Simulation summary

formula & symmetry & method & CIE L* & colour parameter a* & CIELAB b* & CIE 1976 a,b chroma \\
\hline
LaY2Pt2AgIn3 & Amm2, orthorhombic & DFT-r2SCAN & 77 & 4 & 0.00 & 4 \\
Sc2Pd2Si & C2/c, monoclinic & DFT-r2SCAN & 76 & 2 & 8 & 9 \\
Lu2Cu2In & P4/mbm, tetragonal & DFT-r2SCAN & 79 & 5 & 11 & 12 \\
Sr2IrSbN & P4/mmm, tetragonal & r²SCAN+rVV10 & 74 & 0.00 & 8 & 8 \\
Zr6Ru5Pd & Immm & DFT-r2SCAN & 74 & 4 & 0.00 & 4 \\
La3Ni3Ir & Cmcm, orthorhombic & DFT-r2SCAN & 80 & 0.00 & 2 & 2 \\
Ca6MgAg & I4/mmm & DFT-r2SCAN & 86 & 2 & 12 & 12 \\
Sc6MgAl5 & Cmmm, orthorhombic & DFT-r2SCAN & 82 & 0.00 & 4 & 4 \\